## bare amorphous Al2O3, surface Al atom (bonded to 4 O, and to Cl of the adsorbate; 1.0 Å below the adsorbate-free surface's top heavy atom) beside intact adsorbed HfCl4, coverage 0.90 per nm²
HSE06 ΔSCF on r2SCAN+rVV10 geometries results
remark: its lab check passed, but had no case like this; one small patch, and a learned potential made the glass; its calibration, in a metal, may not carry over; at best metastable, as a reacted form is lower
Al 2p3/2 XPS peak position on a binding-energy scale zeroed at the adsorbate-free surface's vacuum level and calibrated with one measured line: 80.55 eV

## wurtzite GaN in P63mc, As on Ga's site, charge 0
DFT (r2SCAN) results
remark: such values missed their lab check
initial-state contribution to the N 1s XPS binding-energy shift from the pristine crystal, averaged over 3 atoms 1.9 Å from the defect centre: 0.68 eV
initial-state N 1s core-level shift ΔE$_B$ with respect to the perfect crystal for the atom at 2.7 Å from the defect centre: -1.36 eV
initial-state contribution to the N 1s XPS binding-energy shift from the pristine crystal, averaged over 3 atoms 5.0 Å from the defect centre: -0.56 eV

## an adatom of Mo on free-standing monolayer 2H-MoTe2
hybrid DFT (HSE06) results
remark: the defect holds the carrier little better than the perfect sheet does; the same atoms are lower as another defect; a charge is only barely stable; such values missed their lab check
(0/-1) thermodynamic transition level above the valence band edge: 1.49 eV
(0/-1) thermodynamic transition level below the conduction band edge: 0.08 eV
charge-state transition energy E(0/-1) on the absolute vacuum scale: -3.73 eV

## the reaction Rh(Me-amd)* + H* → Rh* + HMe-amd* on Si-terminated MnP-type RhSi(011) (axes b < a < c), HMe-amd: N,N'-dimethylacetamidine, Me-amd: N,N'-dimethylacetamidinate
harmonic transition-state theory on RPBE//rev-vdW-DF2 results
remark: the saddle is only one stage's, and another may be higher; DFT didn't follow the whole path
log10(k$_f$/s⁻¹) at 200 °C, per site at unit coverages: 3.9
log10(k$_f$/s⁻¹) at 300 °C, per site at unit coverages: 5.5
log10(k$_f$/s⁻¹) at 400 °C, per site at unit coverages: 6.6
300 °C reverse rate constant per site at unit coverages, log10(k/s⁻¹): 7.6

## amorphous Ga-Zn-O with Ga:Zn = 2:1, O atom (bonded to 2 Ga and 2 Zn; 2.91 Å from the defect) at interstitial H (charge -1; as a hydroxyl; nearest metals Ga at 2.4 Å, Zn at 2.4 Å, Ga at 2.7 Å, Ga at 2.9 Å and Ga at 2.9 Å)
DFT (r2SCAN) results
remark: not checked against measurements; a learned potential made the glass; metals trap two of the electrons, and in HSE06 such forms are almost never as stable as charge +1; includes a lasting rearrangement of the glass; without the cell's charged background, about 0.2 eV higher per unit of positive charge; with the core hole its sign may differ
initial-state chemical shift of the O 1s binding energy from its mean in the defect-free film: 0.60 eV
initial-state ΔBE(O 1s) vs. the same atom without the defect: 0.27 eV

## Sc-doped rutile TiO$_2$ with 1 Sc replacing Ti and 1 interstitial H per 8 formula units, stress-free P1 phase, most stable arrangement tested, ideal rutile frame with a ≤ b, single-domain state at fixed strain and 0 K
r2SCAN+rVV10 with PBEsol's Born charges and ε∞ results
remark: this method missed its lab check; undoped rutile TiO2 comes out much too soft
ΔD/(ε$_0$ ΔE) along c between E = ±1 MV/cm: 86.9
polarization change ΔP from 0 to 1 MV/cm along the stiffer of the ±c directions: 7.58 μC cm⁻²
volumetric energy density stored at a c-axis bias of 1 MV/cm of the stiffer polarity: 3.76 J/cm³
P$_{ind}$ (1 MV/cm, c axis, softer polarity): 7.63 μC cm⁻²
stored energy density W at E = 1 MV/cm (E ∥ c, softer sense): 3.80 J/cm³

## wurtzite AlN with B on 16.7% of the cation sites, with the dopants filling adjacent basal planes in turn, stress-free, Al40B8N48 cell
DFT (LDA) results
piezoelectrically stiffened longitudinal sound velocity along the c axis: 11.35 km s⁻¹

## clean (110) surface of Mo, reaction Cl* + SiMe3* → SiMe3Cl (ligand's removal by a reducing agent's fragment; following SiMe3Cl → SiMe3* + Cl*; the grafted Si is bonded to three Mo of the surface), 1.12 nm² slab cell
transition-state theory on r2SCAN+rVV10 results
remark: not checked against measurements; the products lie above the transition state
base-10 logarithm of the barrier-crossing rate constant in s⁻¹ at 100 °C: -18.6
base-10 logarithm of the barrier-crossing rate constant in s⁻¹ at 200 °C: -11.7
base-10 logarithm of the barrier-crossing rate constant in s⁻¹ at 300 °C: -7.1
base-10 logarithm of the barrier-crossing rate constant in s⁻¹ at 400 °C: -4.0

## clean (001) surface of C54-TiSi$_2$, reaction HfCp(NMe2)3 → Hf(C5H5)(NMe2)2* + NMe2* (HfCp(NMe2)3 = (cyclopentadienyl)tris(dimethylamido)hafnium), supercell area 1.57 nm², p$_{gas}$ = 10 Pa
transition-state theory on optB88-vdW//r2SCAN+rVV10 results
remark: r2SCAN+rVV10 missed its lab check on sticking probabilities; a higher saddle may lie on the way; other bonds change too; the adsorbed molecule has a nearly broken bond; the slab has a lower form
Arrhenius activation energy of the reaction from the adsorbed state at 250 °C: 0.10 eV
log10 of the forward rate constant from the adsorbed state (s⁻¹) at 250 °C: 11.1
base-10 logarithm of the per-site forward rate in s⁻¹ at 250 °C, assuming no reverse reaction: 4.1

## Ga on As's site near the interface of pseudomorphic Al0.25Ga0.75As on GaAs(001), 4.9 Å into the Al0.25Ga0.75As from interface 1, at a site bonded to 1 Al + 3 Ga
DFT (r2SCAN) results
remark: one site in one model; one charge is only metastable; not converged with the cell's size; the same calculation in HSE06 missed its lab check
defect transition level (+2/+1) above E$_V$ of GaAs: -0.25 eV

## alpha-quartz silica in #154, aluminum-arsenic pair (Al$_{\mathrm{Si}}$–As$_{\mathrm{Si}}$), charge +1, spin 1/2, about C1 symmetry, nucleus: O with 2 Si at 1.60 to 1.63 Å, 2.62 Å from the atom with the most spin
hybrid DFT (HSE06) results
remark: HSE06, which gave the structure, may spread the hole too far
smallest-magnitude principal value of the ¹⁷O hyperfine tensor: 2.34 MHz
¹⁷O principal hyperfine coupling constant (middle by magnitude): 2.77 MHz
¹⁷O principal hyperfine coupling constant (largest in magnitude): -9.88 MHz
core-polarisation term of the isotropic ¹⁷O HFCC: 3.31 MHz

## hexagonal lanthana, hydrogen-oxygen pair (H$_{\mathrm{i}}$–O$_{\mathrm{i}}$), charge 0, spin 1/2, about Cs symmetry, nucleus: La with 8 O at 2.34 to 3.02 Å, 2.39 Å from the atom with the most spin
DD-PBE0 on HSE06 geometries results
remark: this charge is never the stable one; the isotropic part lacks core polarization
¹³⁹La isotropic hyperfine coupling constant: -19.1 MHz
anisotropic ¹³⁹La hyperfine coupling constant b (A∥ = a + 2b): -0.45 MHz

## NbP in I41md
rev-vdW-DF2 results
remark: not checked against measurements
E$_f$ (from solid Nb and black phosphorus): -1.04 eV per atom

## clean TiN(100), surface Ti atom (bonded to 5 N, and to N of the adsorbate; 0.1 Å below the adsorbate-free surface's top heavy atom) beside intact adsorbed NMe3, surface coverage 0.86 nm⁻²
r2SCAN+rVV10 results
shortest Ti–N bond length: 2.08 Å
maximum bond distance r$_{max}$(Ti–N): 2.13 Å
Ti(surface)-N(adsorbate) bond distance: 2.45 Å

## SiO$_2$ on Si$_{0.75}$Ge$_{0.25}$(001) pseudomorphic to Si, Si dangling bond (backed by two Si and one Ge, a model of the Pb1 centre) near the interface, 1.0 Å into the Si0.75Ge0.25 from interface 1, total charge 0, reaction: Si• + HF → Si-F + H
RPBE results
remark: one path at one site in one model; an end point may not be fully relaxed; not checked against measurements
final-state energy, E$_{FS}$, with the bare neutral dangling bond and HF in the gas phase as the energy zero: 0.98 eV
reaction energy from isolated reactants to isolated products: 0.88 eV

## Ta(110) surface alloy with 25 at.% Ni in the outermost layer
RPBE results
remark: the added element's arrangement is assumed
work function Φ: 4.20 eV